surface-fluorinated rutile GeO<sub>2</sub>(110) with F in terminal (5.6 nm⁻²) and bridging (5.6 nm⁻²) sites, plus 2 F in place of each of 5.6 O atoms per nm², 1.07 nm² surface cell by r2SCAN+rVV10 (remark: a rebuilt layer, which a real surface needn't reach; sensitive to the slab's thickness) -> average backbond length to O before the modification for surface Ge bound to 1 of the added F (intact backbonds only) 1.904 Å, mean d(Ge–O) of intact back bonds, post-modification, surface Ge with 1 added F 1.890 Å